DFT results

ZrCoZn4 (space group Pmma) | PET-OMat-S (machine-learned potential) | G_VRH: 36.80 GPa | isotropic Young's modulus in the Voigt–Reuss–Hill (VRH) scheme: 99.03 GPa | ν (Hill average): 0.345
AlAsGa₃NP₂ (space group Pm) | PET-OMAD-S (machine-learned potential) | G_VRH: 46.67 GPa | isotropic Young's modulus in the Voigt–Reuss–Hill (VRH) scheme: 118.9 GPa | mixing enthalpy with respect to Pm Ga₃AlP₃As and Pm Ga₃AlN₃As: 102.5 meV per atom | ν (Hill average): 0.274 | calculated Vickers hardness (empirical relation): 7.047 GPa | longitudinal acoustic velocity (polycrystalline average): 5.832 km/s
In₅Pt₄Rh₂Sn₃ (space group Pm) | PET-OMat-S (machine-learned potential) | G_VRH: 26.96 GPa | isotropic Young's modulus in the Voigt–Reuss–Hill (VRH) scheme: 74.15 GPa | largest normal-mode wavenumber at the simulation cell's Brillouin-zone center: 184.6 cm^-1 | mixing enthalpy with respect to R-3m RhPt₂Sn₄ and R-3m RhPt₂In₄: 2.939 meV per atom | ν (Hill average): 0.375 | longitudinal acoustic velocity (polycrystalline average): 3.578 km/s
CuIn₄Pd (space group I422) | GGA-PBEsol | G_VRH: 22.34 GPa | isotropic Young's modulus in the Voigt–Reuss–Hill (VRH) scheme: 61.80 GPa | elastic stiffness coefficient c11: 125.0 GPa | elastic stiffness coefficient c12: 70.73 GPa | elastic stiffness coefficient c13: 73.88 GPa | elastic stiffness coefficient c33: 106.8 GPa
La₃Mg₃PdPt₂ (space group P-62m) | PET-MAD-S 1.6 (machine-learned potential) | G_VRH: 24.49 GPa | isotropic Young's modulus in the Voigt–Reuss–Hill (VRH) scheme: 64.81 GPa | elastic stiffness coefficient c11: 83.54 GPa | elastic stiffness coefficient c12: 40.93 GPa | elastic stiffness coefficient c13: 52.29 GPa | elastic stiffness coefficient c33: 98.94 GPa
Mo₈Ta (space group I4/mmm) | EAM (force field) | G_VRH: 116.2 GPa | isotropic Young's modulus in the Voigt–Reuss–Hill (VRH) scheme: 302.8 GPa | elastic stiffness coefficient c11: 423.3 GPa | elastic stiffness coefficient c12: 172.0 GPa | elastic stiffness coefficient c13: 171.3 GPa | elastic stiffness coefficient c33: 420.4 GPa
PdPtCuAl (space group Fmmm) | PET-OMAD-S (machine-learned potential) | G_VRH: 69.37 GPa | isotropic Young's modulus in the Voigt–Reuss–Hill (VRH) scheme: 185.0 GPa | largest normal-mode wavenumber at the simulation cell's Brillouin-zone center: 347.6 cm^-1 | mixing enthalpy with respect to Pmmm Pt₂CuAl and Pmmm Pd₂CuAl: -14.48 meV per atom | ν (Hill average): 0.333 | longitudinal acoustic velocity (polycrystalline average): 4.797 km/s
Pt5Pd3 (space group P4/mmm) | EAM (force field) | G_VRH: 63.43 GPa | isotropic Young's modulus in the Voigt–Reuss–Hill (VRH) scheme: 176.5 GPa | elastic stiffness coefficient c11: 373.1 GPa | elastic stiffness coefficient c12: 205.8 GPa | elastic stiffness coefficient c13: 241.2 GPa | elastic stiffness coefficient c33: 318.3 GPa
HgZnS2 (space group Pmn21) | PET-MAD-S 1.6 (machine-learned potential) | G_VRH: 21.63 GPa | isotropic Young's modulus in the Voigt–Reuss–Hill (VRH) scheme: 58.21 GPa | ν (Hill average): 0.346 | longitudinal acoustic velocity (polycrystalline average): 3.885 km/s | S-wave velocity of the polycrystalline material: 1.887 km/s | elastic Debye temperature θ_D: 223.4 K
Mg₃Pt₆Si₂Zn (space group R3m) | PET-OMAD-S (machine-learned potential) | G_VRH: 33.82 GPa | isotropic Young's modulus in the Voigt–Reuss–Hill (VRH) scheme: 94.88 GPa | largest normal-mode wavenumber at the simulation cell's Brillouin-zone center: 473.2 cm^-1 | ν (Hill average): 0.403
IrNa₂O₄ (space group C2/m) | MACE-MPA-0 (machine-learned potential) | G_VRH: 17.67 GPa | isotropic Young's modulus in the Voigt–Reuss–Hill (VRH) scheme: 48.47 GPa | ν (Hill average): 0.371 | longitudinal acoustic velocity (polycrystalline average): 3.913 km/s | S-wave velocity of the polycrystalline material: 1.771 km/s | elastic Debye temperature θ_D: 254.7 K
As₃Be₂SbSiSn (space group P1) | GGA-PBEsol | G_VRH: 44.32 GPa | isotropic Young's modulus in the Voigt–Reuss–Hill (VRH) scheme: 109.4 GPa | largest normal-mode wavenumber at the simulation cell's Brillouin-zone center: 550.1 cm^-1 | mixing enthalpy with respect to I-4 Be₂SnSiAs₄ and I-4 Be₂SnSiSb₄: 17.89 meV per atom | ν (Hill average): 0.234 | longitudinal acoustic velocity (polycrystalline average): 5.103 km/s
Au₂In (space group Cmc2₁) | PET-OMAD-S (machine-learned potential) | G_VRH: 22.91 GPa | isotropic Young's modulus in the Voigt–Reuss–Hill (VRH) scheme: 64.03 GPa | ν (Hill average): 0.398 | longitudinal acoustic velocity (polycrystalline average): 3.018 km/s | S-wave velocity of the polycrystalline material: 1.245 km/s | elastic Debye temperature θ_D: 157.1 K
PdRb₂SSe (space group Cmc2₁) | GGA-PBEsol | G_VRH: 10.43 GPa | isotropic Young's modulus in the Voigt–Reuss–Hill (VRH) scheme: 28.17 GPa | ν (Hill average): 0.351 | longitudinal acoustic velocity (polycrystalline average): 3.139 km/s | S-wave velocity of the polycrystalline material: 1.505 km/s
N₄Nb₄Ta₃VZr₄ (space group I4mm) | SevenNet-l3i5 (machine-learned potential) | G_VRH: 50.04 GPa | isotropic Young's modulus in the Voigt–Reuss–Hill (VRH) scheme: 138.6 GPa | largest normal-mode wavenumber at the simulation cell's Brillouin-zone center: 578.0 cm^-1 | mixing enthalpy with respect to P4mm ZrTaNbN and P4mm ZrNbVN: 0.544 meV per atom | ν (Hill average): 0.385 | longitudinal acoustic velocity (polycrystalline average): 5.359 km/s
Co₅NiPt₆ (space group Immm) | EAM (force field) | G_VRH: 64.44 GPa | isotropic Young's modulus in the Voigt–Reuss–Hill (VRH) scheme: 176.9 GPa | ν (Hill average): 0.373 | longitudinal acoustic velocity (polycrystalline average): 4.397 km/s | S-wave velocity of the polycrystalline material: 1.981 km/s | elastic Debye temperature θ_D: 284.0 K